First-principles data

When SrVHTeO6 (P21/c) is calculated with r2SCAN, the V quadrupolar coupling constant C_Q (absolute value) is 3.88 MHz, the highest-frequency V NQR line is 0.789 MHz, the zz component of the H electric-field-gradient tensor in its principal axis system is 2.97 ×10²¹ V/m², the η of the EFG at H is 0.15, the H quadrupolar coupling constant C_Q (absolute value) is 0.205 MHz and the highest-frequency H NQR line is 0.162 MHz.
When tetragonal Ba2RuAgN (P4/mmm, tetragonal) is calculated with r2SCAN+rVV10, the Ru quadrupolar coupling constant C_Q (absolute value) is 254 MHz, the highest-frequency Ru NQR line is 76.3 MHz, the zz component of the N electric-field-gradient tensor in its principal axis system is -5.86 ×10²¹ V/m², the η of the EFG at N is 0.00, the N quadrupolar coupling constant C_Q (absolute value) is 2.90 MHz and the highest-frequency N NQR line is 2.17 MHz.
We ran r2SCAN+rVV10 on monoclinic C10H8Cl2CuN2 (C2/c, monoclinic) and found that its Cu quadrupolar coupling constant C_Q (absolute value) is 50.1 MHz, its highest-frequency Cu NQR line is 25.1 MHz, its zz component of the Cl electric-field-gradient tensor in its principal axis system is 12.5 ×10²¹ V/m², its η of the EFG at Cl is 0.37, its Cl quadrupolar coupling constant C_Q (absolute value) is 24.7 MHz and its highest-frequency Cl NQR line is 12.6 MHz.
We ran r2SCAN on monoclinic LiBaB3S6 (Cc, monoclinic) and found that its Ba quadrupolar coupling constant C_Q (absolute value) is 23.8 MHz and its highest-frequency Ba NQR line is 13.2 MHz.
When tetragonal BaLa2Ta2N6 (I4/mmm, tetragonal) is calculated with r2SCAN, the La quadrupolar coupling constant C_Q (absolute value) is 75.1 MHz, the highest-frequency La NQR line is 16.1 MHz, the zz component of the Ta electric-field-gradient tensor in its principal axis system is 51.1 ×10²¹ V/m², the η of the EFG at Ta is 0.00, the Ta quadrupolar coupling constant C_Q (absolute value) is 3919 MHz and the highest-frequency Ta NQR line is 840 MHz.
When orthorhombic SrAu5In2 (Immm, orthorhombic) is calculated with r2SCAN, the In quadrupolar coupling constant C_Q (absolute value) is 213 MHz and the highest-frequency In NQR line is 33.8 MHz.
When Ba2CuAg3Sb4 (P-4m2) is calculated with r2SCAN+rVV10, the Cu quadrupolar coupling constant C_Q (absolute value) is 0.852 MHz and the highest-frequency Cu NQR line is 0.426 MHz.
We ran r2SCAN on tetragonal YRh2In (P4/mmm, tetragonal) and found that its In quadrupolar coupling constant C_Q (absolute value) is 89.6 MHz and its highest-frequency In NQR line is 14.9 MHz.
We ran r2SCAN+rVV10 on orthorhombic SrLaO2I (Cmcm, orthorhombic) and found that its La quadrupolar coupling constant C_Q (absolute value) is 88.1 MHz, its highest-frequency La NQR line is 18.8 MHz, its zz component of the O electric-field-gradient tensor in its principal axis system is 1.03 ×10²¹ V/m², its η of the EFG at O is 0.20, its O quadrupolar coupling constant C_Q (absolute value) is 0.638 MHz and its highest-frequency O NQR line is 0.190 MHz.
When tetragonal CeBiNSe2 (P4/nmm, tetragonal) is calculated with r2SCAN+rVV10, the N quadrupolar coupling constant C_Q (absolute value) is 0.314 MHz and the highest-frequency N NQR line is 0.235 MHz.
When Ba2SrUO6 (R-3) is calculated with r2SCAN, the Sr quadrupolar coupling constant C_Q (absolute value) is 31.8 MHz, the highest-frequency Sr NQR line is 5.30 MHz, the zz component of the U electric-field-gradient tensor in its principal axis system is 9.09 ×10²¹ V/m², the η of the EFG at U is 0.00, the zz component of the O electric-field-gradient tensor in its principal axis system is -0.96 ×10²¹ V/m² and the η of the EFG at O is 0.75.
We ran r2SCAN on hexagonal Ca2PtGa3 (P63/mmc, hexagonal) and found that its Ga quadrupolar coupling constant C_Q (absolute value) is 24.0 MHz and its highest-frequency Ga NQR line is 12.3 MHz.
We ran r2SCAN on CaNiIn4 (Pmma) and found that its Ni quadrupolar coupling constant C_Q (absolute value) is 5.00 MHz and its highest-frequency Ni NQR line is 2.80 MHz.
We ran r2SCAN on tetragonal La2Pd4CuGe3 (P-4m2, tetragonal) and found that its Cu quadrupolar coupling constant C_Q (absolute value) is 21.3 MHz and its highest-frequency Cu NQR line is 10.7 MHz.
We ran r2SCAN on Na2CaRuO4 (Imma) and found that its Ru quadrupolar coupling constant C_Q (absolute value) is 78.1 MHz and its highest-frequency Ru NQR line is 23.4 MHz.
When trigonal CsBiCdCl6 (P312, trigonal) is calculated with r2SCAN+rVV10, the Cl quadrupolar coupling constant C_Q (absolute value) is 16.0 MHz and the highest-frequency Cl NQR line is 8.62 MHz.